Computed values

With r2SCAN, we obtain for Mo₃Si₄Zr₂ (P2₁/c, #14) a volume of 16 Å³/atom.
With r2SCAN, we obtain for Hf2WPd (P4/mmm) a V_zz at the Pd nucleus of -9.45 ×10²¹ V/m², an EFG asymmetry (Pd) of 0.00, an unsigned quadrupole coupling constant (QCC) of Pd of 151 MHz and a max. NQR freq. (Pd) of 45.2 MHz.
With r2SCAN+rVV10, we obtain for PdTe₄Y₅ (I4/m, #87) a C16 of 11.4 GPa.
With r2SCAN+rVV10, we obtain for SbSi₂Te₃Y₆ (C2/m, #12) a K_0 of 66 GPa.
With r2SCAN+rVV10, we obtain for the Mössbauer hyperfine parameters of 121Sb in CsNa₂S₄Sb (I-42m, #121) a Sb Mössbauer isomer shift with respect to InSb of 2.89 mm/s, a Sb Mössbauer quadrupole coupling constant e²qQ of -0.06 mm/s, a V_zz at the Sb nucleus of 0.148 ×10²¹ V/m² and an EFG asymmetry (Sb) of 0.00.
Calculations on Al₂Ba₂Sb₄Sr (C2/m, #12) with r2SCAN+rVV10 yield a DOS at the Fermi level (SOC included) of 0.009 per eV per atom.
Calculations on NbP2S6 (P1) with r2SCAN+rVV10 shifted to the HSE06 gap yield a calculated absorption threshold measured from the band-gap energy of 0.02 eV, a photon energy hν at the 10 per micron onset of direct absorption of 1.55 eV, a direct absorption coefficient at 589 nm of 0.14 per μm and a limiting efficiency of a 0.5-micrometre-thick solar cell based on the direct absorption spectrum of 27.2 %.
Calculations on KNpO₄Sr (I4mm, #107) with r2SCAN+U yield a Np–O nearest-neighbor distance of 2.00 angstrom, a Sr–O nearest-neighbor distance of 2.45 angstrom and a K–O nearest-neighbor distance of 2.51 angstrom.
Calculations on AgAt₂Tl (I4/mcm, #140) with r2SCAN+rVV10 shifted to the HSE06 gap yield a refractive index perpendicular to the c axis at 589 nm of 3.09 and a c-axis refractive index at 589 nm of 3.14.
Calculations on CsSmSe4 (P4/nbm) with r2SCAN+rVV10 (remark: 4f levels left out) yield a formation energy relative to the convex hull of 0.0 meV atom⁻¹ and a density of 5.54 g/cm^3.
Calculations on ferroelectric H₂O₄PRb with r2SCAN yield a CBM effective mass of 0.51 m0.
Calculations on Ni₆SnTe₂ (I4mm, #107) with r2SCAN yield a formation energy of -0.1 eV per atom.